First-principles data

Q: What does PBE give for the La-first Y₃Si₅/Si interface with 3/3 Sn in plane 1 and a doping concentration of 2 × 10²⁰ cm⁻³?
A: The electron barrier is 0.0880 eV, the work of separation is 2.43 J/m², the Fermi level's depth in the slab's own bands is 0.00 eV and the log10 of the p-type contact resistivity is -8.24 Ω cm².